DFT results

With DFT (PBE), we obtain for tetragonal titanium mercury carbide (Ti2HgC2) [P4mm] (lattice fixed to that of Ti2HgN2) (remark: doubtful) a D(E) averaged from about 0.2 eV below to about 0.2 eV above EF of 0.177 states/eV per atom.